Calculated properties

Compound	Symmetry	System	Theory	Remark	Result
c-[C(CH)CHCHCHCH]* + O* → c-[C(C)CHCHCHCH]* + OH* on Rh(100)	-	-	harmonic transition-state theory on rev-vdW-DF2	this method missed its lab check on barriers	log10 of the forward rate constant in s⁻¹ (200 °C, per site at unit coverages) 1.9; log10 of the forward rate constant in s⁻¹ (300 °C, per site at unit coverages) 3.8; log10 of the forward rate constant in s⁻¹ (400 °C, per site at unit coverages) 5.1; log10 of the backward rate constant in s⁻¹ (300 °C, per site at unit coverages) 3.2
N adsorbed on clean Ge(100)-p(2×2) with tilted dimers, 9.4 atoms/nm²	-	reaction 1/2 N2(g) → N(surface), in-plane supercell area: 1.28 nm2	RPBE//r2SCAN+rVV10	r2SCAN+rVV10 missed its lab check on metals; a rebuilt layer, which a real surface needn't reach	mean reaction energy (from 6.2 per nm² up to this coverage) 0.45 eV
F-for-O substitution in amorphous In-Zn oxide with 1 In to every 5 Zn	-	on a fourfold-coordinated O site with Zn neighbors at 1.93, 1.99, 2.04 and 2.07 Å in the defect-free host	DD-PBE0	a learned potential made the glass; not checked against measurements; one site in one model	reaction energy of filling the O vacancy (negative if favourable) (from ½F2, charge 0 when empty and +1 when filled, Fermi level at the conduction band minimum) -5.19 eV; reaction energy of filling the O vacancy (negative if favourable) (from ½F2, charge +2 when empty and +1 when filled, Fermi level at the conduction band minimum) -4.93 eV
Si(001)/SiO2/Hf0.5Zr0.5O2 stack	-	interstitial H (charge +1; 1.4 Å into the amorphous Hf0.5Zr0.5O2 from the SiO2/Hf0.5Zr0.5O2 interface nearest the channel's lower face; nearest its centre are H at 0.0 Å, O at 1.0 Å and O at 1.9 Å) in a stack	PBEsol on HSE06 geometries	atoms' shifts narrowly missed their lab check; one small model of the interface	initial-state Zr 3d binding-energy shift caused by the defect (one atom 2.8 Å from the defect's centre) 0.05 eV; initial-state O 1s binding-energy shift caused by the defect (one atom 2.9 Å from the defect's centre) 0.01 eV; initial-state Si 2p binding-energy shift caused by the defect (one atom 3.1 Å from the defect's centre) 0.28 eV; initial-state O 1s binding-energy shift caused by the defect (mean over 2 atoms 3.2 Å from the defect's centre, the lower in value of 2 sorts there) 0.02 eV; initial-state O 1s binding-energy shift caused by the defect (mean over 2 atoms 3.2 Å from the defect's centre, the higher in value of 2 sorts there) 0.16 eV; initial-state O 1s binding-energy shift caused by the defect (mean over 2 atoms 3.5 Å from the defect's centre) -0.11 eV
protolysis reaction Ti(CH3)Cl3(g) + CH3CH(CH3)OH(g) → Ti(CH3CH(CH3)O)Cl3(g) + CH4(g)	-	-	ωB97X-D3(BJ)	-	activation entropy at 298 K and 1 bar (from separated reactants, singlet path) -186.5 J/(mol K); zero-point contribution to the activation enthalpy (from separated reactants, singlet path) -2.8 kJ/mol
InGaZnO4 (amorphous, initially bare) after HF adsorption to a surface coverage of 3.4 per square nanometer	-	removal of one surface atom as ZnF2(g), in-plane supercell area: 1.16 nm2	rev-vdW-DF2//r2SCAN+rVV10	not checked against measurements; a rebuilt layer, which a real surface needn't reach; an upper bound; one patch of a glass that a learned potential made	removal energy (at the easiest site found, with any ligands taken from the surface) 3.58 eV
a bilayer of GaSe-type Ga2SSe (Se-Ga-Ga-S from the bottom) on ZrS2 in AbC BccB stacking	-	sites lettered from the bottom, anions in capitals, strained to a common lattice	r2SCAN+rVV10	not checked against measurements	calculated band gap 0.82 eV
gas-phase reaction TiPh(OMe)3 → Ti(OMe)3 + Ph	-	-	a collision-limit estimate on CCSD(T)//PBE0-D3(BJ)	not checked against measurements	log10 of an upper bound on the high-pressure rate constant in s⁻¹ (200 °C) -12.6; log10 of an upper bound on the high-pressure rate constant in s⁻¹ (300 °C) -7.0; log10 of an upper bound on the high-pressure rate constant in s⁻¹ (400 °C) -3.0
amorphous indium gallium zinc oxide with an atomic ratio of In:Ga:Zn = 10:1:1	-	O atom (neighbours In at 2.08 Å (which has 5 O), In at 2.22 Å (5 O), In at 2.25 Å (5 O), In at 2.36 Å (6 O)), defect-free, melt-quenched sample 5, broadened by 1 eV, energy scale aligned to the experimental peak of ZnO	r2SCAN with half a core hole	not checked against measurements; a learned potential made the glass	peak cross-section of the O K-edge absorption (1st of 3 peaks) 1.43 Mb; peak cross-section of the O K-edge absorption (2nd of 3 peaks) 0.92 Mb; peak cross-section of the O K-edge absorption (3rd of 3 peaks) 0.76 Mb
bare ruthenium (0001) substrate	-	band of the antisymmetric C-H stretch of CH3 bonded to N (2 modes per cell) at the reacting site after the step NMe2* → MeN=CH2* + H* (earlier: NMe2 is adsorbed alone), slab model with a cell area of 1.0 nm²	r2SCAN+rVV10	not checked against measurements; the product may have lower forms	infrared intensity (per cell, field normal to the surface) 22 km/mol
the reaction SiH4* → SiH3* + H* on Si-terminated C54-TiSi2(111) precovered with 10.3 CH3 per nm²	-	1.36 nm² cell	harmonic transition-state theory on rev-vdW-DF2	this method missed its lab check on clean surfaces' barriers; the layer has a lower arrangement that the search missed; the surface itself rearranges; may include a further rebuilding of the surface	log10 of the reaction probability per collision from the gas (300 °C, if the layer doesn't block it) -9.5
amorphous Ga-Zn mixed oxide with a molar Ga-to-Zn ratio of 5:1	-	O atom (bonded to 2 Ga and 1 Zn; 3.45 Å from the defect) at an O vacancy holding one H (charge +1; as H on metal; the missing O was bonded to 2 Ga and 1 Zn; nearest metals Ga at 1.8 Å, Ga at 2.2 Å, Zn at 2.4 Å, Ga at 2.9 Å and Ga at 3.1 Å)	LAK on r2SCAN geometries	such values missed their lab check; a learned potential made the glass	quadrupole coupling C_Q of ¹⁷O -5.10 MHz
outdiffusion of fluorine at the ZrSi2(021) surface with Si termination	-	c shortest, b longest, most weakly held atom of an adsorbed F layer, 9.8 atoms per nm² (6 per cell), remainder left on the surface, deeper minimum (2.58–5.16 Å) to shallower minimum (≤ 2.58 Å), both lowest-energy sites	rev-vdW-DF2 + harmonic transition-state theory	not checked against measurements; a lower minimum on the inner side makes the barrier from there higher; the saddle leads to a state with another adatom moved	log10 of the rate constant in s⁻¹ (200 °C) 6.5; log10 of the rate constant in s⁻¹ (300 °C) 7.6; log10 of the rate constant in s⁻¹ (400 °C) 8.4
hydroxylated α-Al2O3(0001), with 15.3 bridging OH per nm², then modified (OH replaced by Cl: 15.3 per nm²)	-	recoil ejection of Al2Cl5 from the surface, E_recoil = 3.395 eV applied to Al2Cl5 as a whole along the outward surface normal, 2 Al-Cl surface bonds, Al 1.71 Å below the topmost atom, 1.37 nm² cell, 0 K, single trajectory, desorbing fragment = kicked atoms and any ligands dragged along, minus those lost	r2SCAN molecular dynamics	-	magnetic moment within the departing fragment's atomic spheres (at 32.04 fs) 0.00 μB; magnetic moment within the departing fragment's atomic spheres (at 65.04 fs) 0.00 μB; magnetic moment within the departing fragment's atomic spheres (at 98.04 fs) 0.00 μB; magnetic moment within the departing fragment's atomic spheres (at 137.04 fs) 0.00 μB; magnetic moment within the departing fragment's atomic spheres (at 176.04 fs) 0.00 μB; magnetic moment within the departing fragment's atomic spheres (at 218.04 fs) 0.00 μB
amorphous indium gallium zinc oxide with an atomic ratio of In:Ga:Zn = 2:1:3	-	Zn atom (bonded to 4 O; 3.82 Å from the defect) at an O vacancy (charge +2; the missing O was bonded to 3 In and 1 Zn; nearest metals Zn at 2.1 Å, In at 2.2 Å, In at 2.4 Å, In at 2.6 Å and In at 3.5 Å)	DFT-r2SCAN	such values missed their lab check; a learned potential made the glass; includes a lasting rearrangement of the glass	quadrupole coupling C_Q of ⁶⁷Zn -21.0 MHz; field-gradient asymmetry η 0.23
CC(O)CHC(CF2)O* → CC(O)CHC(CF)O* + F* on Al/Cu-terminated η2-CuAl(001) (axes b < c < a)	-	-	rev-vdW-DF2	this method missed its lab check; the surface itself rearranges	activation barrier from the adsorbed reactant 0.18 eV
amorphous In-Zn mixed oxide with a molar In-to-Zn ratio of 1:3	-	Zn atom (bonded to 4 O; 3.36 Å from the defect) at an O vacancy (charge 0; the missing O was bonded to 2 In and 1 Zn; nearest metals Zn at 1.2 Å, In at 1.9 Å, In at 2.1 Å, Zn at 3.2 Å and Zn at 3.4 Å)	DFT-r2SCAN	such values missed their lab check; a learned potential made the glass	quadrupole coupling C_Q of ⁶⁷Zn 24.0 MHz; field-gradient asymmetry η 0.72
freestanding (111)-oriented nonpolar Pbcn Hf0.5Zr0.5O2 thin film with a thickness of 5 cation layers	-	orientation referred to a 4.9 Å × 5.7 Å × 5.2 Å cell, cation planes alternately Hf and Zr, 2 surface O replaced 1:1 with NH per 48 Å² on each face	r2SCAN+rVV10	not checked against measurements; it may have no barrier to the lower form; sensitive to the arrangement of H; only metastable	mean bond length of O bound to 3 cations (at the face with the lower vacuum level) 2.14 Å; mean Bader charge of O bound to 3 cations (at the face with the lower vacuum level) -1.36 e
α-cristobalite SiO2(101) surface with a single-silanol density of 4.9 nm⁻²	-	reaction O-Si(OEt)3* + H2O → O-Si(OH)(OEt)2* + EtOH (co-reactant's ligand exchange; following O-H* + Si(OEt)4 → O-Si(OEt)3* + EtOH; the grafted Si is bonded to one O of the surface), 1.63 nm² simulation cell	transition-state theory on ωB97M-V//r2SCAN+rVV10	r2SCAN+rVV10 missed its lab check on barriers; a higher saddle may lie on the way	log10 of the rate constant of crossing the barrier in s⁻¹ (from the adsorbed state, 300 °C) -0.2; log10 of the rate constant of crossing the barrier in s⁻¹ (from the adsorbed state, 400 °C) 1.5
Si0.5Ge0.5(100) slab with one Si-bound OH and one Ge-bound H per dimer, alternating between the two sides of the row	-	C atom (in C5H13AlO; bonded to H, O and 2 C) of reacted AlMe2(OiPr) (turned into C5H14AlO2 (with OH from the slab, on Si)), θ = 0.82 nm⁻²	r2SCAN on r2SCAN+rVV10 geometries	one random arrangement of the alloy; other products may be lower; less sure, as electrons probably drifted into a level that the hole pulls down	Bader charge of C (with the core hole, counting its charge) -0.65 e; adsorbate's gain of Bader electrons with the core hole (which overstates the charge transfer) 0.20
zinc-blende ZnS	F-43m	S on Zn's site, charge 0	DFT-r2SCAN	-	Bader charge of S (one atom 0.0 Å from the defect's centre) 0.10 e; Bader charge of S (mean over 2 atoms 2.2 Å from the defect's centre) -0.64 e; Bader charge of S (one atom 2.6 Å from the defect's centre) -0.80 e; Bader charge of S (one atom 3.2 Å from the defect's centre) -0.92 e; Bader charge of Zn (mean over 3 atoms 3.3 Å from the defect's centre) 0.95 e; Bader charge of S (mean over 3 atoms 3.8 Å from the defect's centre) -0.94 e
the gas-phase oxidative addition CoCl2 + H2O → CoH(OH)Cl2	-	-	r2SCAN-D4 on a saddle from the learned potential OrbMol-v2	not checked against measurements; DFT didn't confirm this saddle	transition-state electronic energy relative to the separated reactants (quartet path) 150.8 kJ/mol
ligand substitution [Rh(H2O)6]³⁺ + C2H4NO2⁻ → [Rh(C2H4NO2)(H2O)4]²⁺ + 2 H2O in water	-	ligand, in any protonation state: glycinate	r2SCAN-D4/SMD//B3LYP-D4 with 12 explicit outer waters	the same calculation in ωB97M-V/SMD missed its lab check; the method's mean absolute error on like measurements is 2.9 log units; a structure keeps a stray imaginary mode	log10 of the binding constant at 25 °C 18.0
monoclinic hafnium oxide	-	defect pair of copper in an interstitial position and a barium substitutional on hafnium, charge +1, spin 1, about C1 symmetry, nucleus: O with 1 Cu at 1.90 Å, 2 Hf at 2.02 to 2.14 Å and 1 Ba at 2.44 Å, 1.9 Å from the atom with the most spin	PBEsol on HSE06 geometries	-	isotropic ¹⁷O hyperfine coupling a -16.9 MHz; axial ¹⁷O hyperfine coupling b (A∥ = a + 2b) -8.75 MHz; quadrupole coupling eQVzz/h of ¹⁷O -4.64 MHz; net spin on the atom (in its Voronoi cell) 0.108 electrons
beta-Ga2O3	C2/m	Zn on Ga's site next to interstitial Li, charge +2, spin 1, on the Ga site with 4 O at a mean 1.84 Å, about Cs symmetry, nucleus: Ga with 4 O at 1.82 to 1.89 Å, 1.89 Å from the atom with the most spin, mean of 2 alike	PBEsol on HSE06 geometries	the isotropic part lacks core polarization	isotropic ⁶⁹Ga hyperfine coupling a -33.1 MHz; axial ⁶⁹Ga hyperfine coupling b (A∥ = a + 2b) 0.51 MHz
Mo(N(CH3)2)4* dissociation to Mo(CH3NCH2)(N(CH3)2)3* + H* on the Mo(321) slab with a pre-existing Al adlayer of 5.4 atoms per nm²	-	periodic surface cell of 1.67 square nanometres	rev-vdW-DF2	-	C-H distance in the transition state (breaking bond) 1.51 Å; magnitude of the transition state's imaginary frequency (rigid slab) 790 cm-1; net Bader charge on the adsorbate in the transition state -1.79 e; zero-point correction to the forward barrier -0.15 eV
acetylacetone (enol) adsorbed on AlN(10-10), with one OH on each top Al and one H on each top N	-	associative (non-dissociative) adsorption at 1.08 nm⁻²	r2SCAN+rVV10	the surface is metastable, as it has a lower form	deformation energy of the surface 0.13 eV; deformation energy of the adsorbate 0.02 eV; interaction energy of the deformed adsorbate and surface -0.84 eV; nonlocal dispersion term of the adsorption energy -0.36 eV
monoclinic zirconia	P21/c	defect pair of a silicon substitutional on zirconium and a niobium substitutional on zirconium, charge -1, spin 1, about C1 symmetry, nucleus: Si with 4 O at 1.65 to 1.69 Å, part of the defect, 3.6 Å from the atom with the most spin	r2SCAN on HSE06 geometries	the isotropic part lacks core polarization	isotropic ²⁹Si hyperfine coupling a -10.8 MHz; axial ²⁹Si hyperfine coupling b (A∥ = a + 2b) -0.54 MHz
unpassivated clean GaSb(110) surface	-	reaction Zn(C2H5)2(g) → ZnC2H5* + C2H5* (dissociative adsorption; ZnC2H5 goes to the Sb atom and C2H5 to the Ga atom) at two bonded surface atoms (bare Ga and bare Sb), 1.58 nm² simulation cell	HSE06-D3(BJ)//r2SCAN+rVV10	r2SCAN+rVV10 missed its lab check on barriers	activation barrier (from the adsorbed state) 0.09 eV; transition-state energy (relative to the separated reactants) -0.94 eV; reverse barrier 0.68 eV; overall barrier (largest rise from any state to a later one) 0.09 eV
Ca-doped zinc-blende ZnS (4.17% of cations replaced)	-	fully relaxed Zn46Ca2S48 supercell, one special quasi-random structure	DFT-r2SCAN	not checked against measurements	energy relative to the wurtzite phase -2.6 meV per formula unit
amorphous Al2SiO5	-	reaction Al-O + HBr → Al-Br + H-O of one molecule with one Al-O bond, at one 1.81 Å bond picked as typical, with the attacked Al bonded to 4 O, and the leaving O to 3 Al at angles of 110° and 115° to the bond, at the transition state	r2SCAN+rVV10	a learned potential made the glass; other bonds change too; the attacked bond doesn't fully break	Bader charge of the attacked Al 2.49 e; Bader charge of the leaving O -1.55 e; Bader charge of the molecule's Br -0.48 e; Bader charge of the transferred H 0.36 e
InAs (F-43m) with Cl on 3.12% of the As sites (5.6×10²⁰ cm⁻³)	-	periodic array of neutral dopants, at the undoped r2SCAN+rVV10 lattice, site symmetry mm2, no spin-orbit coupling	DFT-r2SCAN	not checked against measurements; the host is distorted throughout the cell; one dopant per cell can't show mixed charge states	number of free carriers per dopant in the host's bands 0.00